Calculated properties

## monoclinic Hg2SSe (Cm, #8), biaxially strained by -1.2% in the (001) plane
DFT (LDA) results
E_strained − E_unstrained: 1.536 meV per atom
mean in-plane stress (negative in compression): -0.779 GPa

## β-NaS, biaxially strained by +1% in the (0001) plane
DFT (r2SCAN) results
E_strained − E_unstrained: 0.895 meV per atom
mean in-plane stress (negative in compression): 0.730 GPa

## trigonal InGa2N3 (P3m1, #156), biaxially strained by -1% in the (0001) plane
PET-OMat-S (machine-learned potential) results
E_strained − E_unstrained: 2.420 meV per atom
mean in-plane stress (negative in compression): -3.055 GPa

## tetragonal HfZrO4 (P-4m2, #115), -0.8% uniaxial strain parallel to [110]
DFT (LDA) results
E_strained − E_unstrained: 1.105 meV per atom
uniaxial normal stress (compression negative): -3.816 GPa

## InAs, -0.75% uniaxial strain parallel to [111]
PET-OMat-S (machine-learned potential) results
E_strained − E_unstrained: 0.458 meV per atom
uniaxial normal stress (compression negative): -0.641 GPa

## Ti3CN2 (C2/m), -1% biaxial strain in the (001) plane
GFN1-xTB (tight binding) results
E_strained − E_unstrained: 2.350 meV per atom
mean in-plane stress (negative in compression): -4.536 GPa

## rhombohedral Ta4SnSe10 (R3m, #160), biaxially strained by -1.2% in the (0001) plane
PBE+D3(BJ) results
E_strained − E_unstrained: 3.439 meV per atom
mean in-plane stress (negative in compression): -2.029 GPa

## monoclinic HfTi3Si2Ge2 (Pm, #6), -1% uniaxial strain parallel to [100]
PET-OMAD-S (machine-learned potential) results
E_strained − E_unstrained: 1.169 meV per atom
uniaxial normal stress (compression negative): -2.422 GPa

## MgSbF5 (P21/c), -0.8% biaxial strain in the (010) plane
PET-MAD-S 1.6 (machine-learned potential) results
E_strained − E_unstrained: 0.391 meV per atom
mean in-plane stress (negative in compression): -0.586 GPa

## rhombohedral PbSiF6 (R-3, #148), +1% biaxial (10-10) strain at constant perpendicular cell length
SevenNet-0 (machine-learned potential) results
E_strained − E_unstrained: 0.412 meV per atom
mean in-plane stress (negative in compression): 0.413 GPa

## orthorhombic AsCl3 (P212121, #19), -3% uniaxial strain parallel to [001]
MACE-MPA-0+D3(BJ) (machine-learned potential) results
E_strained − E_unstrained: 0.460 meV per atom
uniaxial normal stress (compression negative): -0.213 GPa

## Ba2ZrTiO6 (P4/mmm), +3% biaxial strain in the (100) plane
PET-MAD-S 1.6 (machine-learned potential) results
E_strained − E_unstrained: 24.32 meV per atom
mean in-plane stress (negative in compression): 8.974 GPa

## monoclinic Cd3ZnSe4 (P21, #4), +0.5% uniaxial strain parallel to [001]
Stillinger-Weber (force field) results
E_strained − E_unstrained: 0.163 meV per atom
uniaxial normal stress (compression negative): 0.390 GPa

## PdNi3Ge2Si2 (Pm), -1% biaxial strain in the (001) plane
MACE-MPA-0 (machine-learned potential) results
E_strained − E_unstrained: 1.664 meV per atom
mean in-plane stress (negative in compression): -2.003 GPa

## Zn5S4Se (R3m), +1% uniaxial strain along [1-100], other dimensions held
PET-OMat-S (machine-learned potential) results
E_strained − E_unstrained: 0.747 meV per atom
uniaxial normal stress (compression negative): 1.121 GPa

## hexagonal NiHI (P63/mmc, #194), +1.5% uniaxial strain parallel to [0001]
PET-OMAD-S (machine-learned potential) results
E_strained − E_unstrained: 1.761 meV per atom
uniaxial normal stress (compression negative): 2.101 GPa

## tetragonal Ba2TiSnO6 (P4/mmm, #123), ε = +2.4% along [001], all other strain components zero
rigid-ion Morse (force field) results
E_strained − E_unstrained: 5.644 meV per atom
uniaxial normal stress (compression negative): 5.379 GPa

## orthorhombic In2Ga2SeTe3 (Fmm2, #42), biaxially strained by -1.2% in the (001) plane
DFT-PBEsol results
E_strained − E_unstrained: 2.083 meV per atom
mean in-plane stress (negative in compression): -0.923 GPa

## β-BiI (C2/m), +3.6% biaxial strain in the (100) plane, other dimensions held
r2SCAN+D3(BJ) results
E_strained − E_unstrained: 12.23 meV per atom
mean in-plane stress (negative in compression): 1.214 GPa

## trigonal TaV2MoCN3 (P3m1, #156), biaxially strained by +2.4% in the (0001) plane
LDA (VWN) results
remark: doubtful: it includes the strain energy of another functional's geometry
E_strained − E_unstrained: 56.38 meV per atom

## Al2SeS (P-6m2), -3.6% biaxial strain in the (0001) plane
PET-OMAD-S+D3(BJ) (machine-learned potential) results
E_strained − E_unstrained: 24.05 meV per atom
mean in-plane stress (negative in compression): -5.213 GPa

## tetragonal Fe4CoNi3 (I4/mmm, #139), ε = +3% along [001], all other strain components zero
SevenNet-0 (machine-learned potential) results
E_strained − E_unstrained: 6.282 meV per atom
uniaxial normal stress (compression negative): 5.963 GPa

## monoclinic Ge2STe (Cm, #8), biaxially strained by -3% in the (100) plane
MACE-MPA-0 (machine-learned potential) results
E_strained − E_unstrained: 9.044 meV per atom
mean in-plane stress (negative in compression): -1.822 GPa

## BaSrZrTiO6 (Pmm2), -1.6% uniaxial strain along [001]
rigid-ion Morse (force field) results
remark: doubtful
E_strained − E_unstrained: 2.906 meV per atom
uniaxial normal stress (compression negative): -4.326 GPa

## tetragonal Al5Ga3N8 (P-4, #81), biaxially strained by -2.4% in the (100) plane
PBE+D4 results
E_strained − E_unstrained: 11.21 meV per atom
mean in-plane stress (negative in compression): -7.165 GPa

## orthorhombic Co5Pd (Amm2, #38), biaxially strained by +1.5% in the (001) plane
PET-OMat-S (machine-learned potential) results
E_strained − E_unstrained: 5.280 meV per atom
mean in-plane stress (negative in compression): 4.732 GPa

## InI, sheet, in-plane uniaxial ε = +1%, ⊥ shortest lattice translation
DFT-PBE results
E_strained − E_unstrained: 0.077 meV per atom
uniaxial membrane stress (negative in compression): 0.077 N/m

## rhombohedral NiFe (R-3m, #166), biaxially strained by +0.5% in the (0001) plane
EAM (force field) results
E_strained − E_unstrained: 0.577 meV per atom
mean in-plane stress (negative in compression): 1.620 GPa

## orthorhombic In2TeS (Fmmm, #69), +2.4% [100]/[010] shear strain
MACE-MPA-0 (machine-learned potential) results
E_strained − E_unstrained: 0.088 meV per atom
shear stress σs: 0.059 GPa

## anti-CdI2-type Ti2O, -4.5% biaxial (0001) strain at constant perpendicular cell length
PET-OMAD-S (machine-learned potential) results
E_strained − E_unstrained: 67.87 meV per atom
mean in-plane stress (negative in compression): -22.51 GPa

## tetragonal SrHfBi2Sb4 (P4/mmm, #123), biaxially strained by +2% in the (001) plane
PET-MAD-S 1.6 (machine-learned potential) results
E_strained − E_unstrained: 5.823 meV per atom
mean in-plane stress (negative in compression): 1.617 GPa

## LiF, biaxially strained by -0.5% in the (001) plane
RPBE+D3 results
E_strained − E_unstrained: 0.326 meV per atom
mean in-plane stress (negative in compression): -0.546 GPa